DFT results

| crystal | symmetry | method | atomic volume [Å^3/atom] |
|---|---|---|---|
| TaMoCrC | P4/nmm, No. 129 | DFT (r2SCAN) | 13.0 |
| Y2NiRuHg2Zn6 | R3m | DFT (r2SCAN) | 16.6 |
| AsTeO4Br | P4/n | r2SCAN+rVV10 | 18.7 |
| ScSbF6 | P1 | r2SCAN+rVV10 | 15.6 |
| AuV3O6 | Cmc2_1, No. 36 | r2SCAN+U | 11.0 |
| Sb2Te2S | R-3m, No. 166 | rev-vdW-DF2 | 29.8 |
| BaMn3S4 | Ama2, No. 40 | DFT (r2SCAN) | 24.4 |
| WFe3Ge4 | R3, No. 146 | r2SCAN+rVV10 | 13.8 |